Task: estimate the LAK on r2SCAN geometries result for an O atom (bonded to 2 Ga and 1 Zn at 1.81 to 1.92 Å) in low-density a-InGaZnO4 (ρ = 5.24 g/cm³) (pristine structure from quench run 5) (remark: such values missed their lab check; a learned potential made the glass).
Answer: C_Q (e²qQ/h) of ¹⁷O 5.23 MHz